gaseous Zn(CF3) (name: (trifluoromethyl)zinc) was studied in ωB97M-V//ωB97X-D3(BJ), where its Zn(4s) character of the hole left by vertical ionisation equals 54 %, its C(2s) character of the hole left by vertical ionisation equals 14 %, its C(2p) character of the hole left by vertical ionisation equals 11 %, its F(2p) character of the hole left by vertical ionisation equals 8 %, its vacated-MO fraction outside the free atoms' occupied AO shells (vertical ionization) equals 14 % and its root-mean-square (RMS) radius of the orbital from which the electron is removed in vertical ionization equals 1.8 angstrom. Within scalar-relativistic r2SCAN, an isolated pair of neutral Sn and Te atoms (lowest electronic state found, spin-unrestricted) is found to have a number of excess majority-spin electrons at a distance of 0.35 Å of 0.00, a number of excess majority-spin electrons at a distance of 0.4 Å of 0.00, a number of excess majority-spin electrons at a distance of 0.45 Å of 0.00, a number of excess majority-spin electrons at a distance of 0.5 Å of 0.00, a number of excess majority-spin electrons at a distance of 0.7 Å of 4 and a number of excess majority-spin electrons at a distance of 0.8 Å of 2.